Computed values

Calculations on orthorhombic Fe2Co3Ir7 in Cmmm with r²SCAN yield a crystallographic density Dx of 17.18 g/cm3, a mean nearest-neighbour distance of 2.586 Å, a length of lattice vector a of 5.313 Å, a unit cell dimension b of 15.93 Å, a lattice parameter c of 3.732 Å and a mean Fe–neighbor distance (12 nearest neighbors) of 2.638 Å.
With HSE, we obtain for RbKMoCl4Br2 in C2 a crystallographic density Dx of 3.112 g/cm3, a mean nearest-neighbour distance of 2.667 Å, a length of lattice vector a of 10.08 Å, a unit cell dimension b of 10.15 Å, a lattice parameter c of 7.437 Å and a conventional unit-cell parameter β of 132.9 degrees.
Calculations on tetragonal Fe2NiW in P4/mmm with GGA-PBEsol yield a crystallographic density Dx of 12.84 g/cm3, a mean nearest-neighbour distance of 2.519 Å, a mean Fe–neighbor distance (12 nearest neighbors) of 2.530 Å and a mean Ni–neighbor distance (12 nearest neighbors) of 2.530 Å.
With GGA-PBEsol, we obtain for orthorhombic MnFe5Sn2 in Amm2 a crystallographic density Dx of 8.970 g/cm3, a mean nearest-neighbour distance of 2.499 Å, a length of lattice vector a of 4.244 Å, a unit cell dimension b of 5.369 Å, a lattice parameter c of 9.286 Å and a mean Mn–neighbor distance (12 nearest neighbors) of 2.643 Å.